First-principles data

With PBEsol on r²SCAN+rVV10 geometries, we obtain for the 8-formula-unit perovskite SrZrO₃ cell containing 1 In and 1 Nb in place of Zr atoms (lowest-energy config. found, stress = 0, SG P1̄, pseudocubic a ≤ b ≤ c) (remark: not checked against measurements) an average Born effective charge of Nb along the a axis of 7.29 e, an average Born effective charge of Nb along the b axis of 7.22 e, a mean Born effective charge Z*cc of Nb of 6.65 e, an average Born effective charge of In along the a axis of 3.73 e, an average Born effective charge of In along the b axis of 3.76 e and a mean Born effective charge Z*cc of In of 4.11 e.